First-principles data

Task: estimate the HSE06+SOC result for holes in the valence band of Ga2Te2Se (Cc).
Answer: highest power factor over relaxation time (with a coefficient of at least 100 microvolt per K, 300 K) 3.4 ×10¹⁰ W/(m K² s)